First-principles data

## the gas-phase reaction W(CO)4 → W(CO)3 + CO
r²SCAN-D4//PBE0-D3(BJ) results
remark: this method missed its lab check
bond strength as the dissociation enthalpy at T = 298 K: 204.9 kJ/mol

## gas-phase reaction WO2I2 → WOI2 + O
ωB97M-V//PBE0-D3(BJ) in PySCF results
remark: not checked against measurements; unsure, as CCSD(T) disagrees
bond strength as the dissociation enthalpy at T = 298 K: 641.9 kJ/mol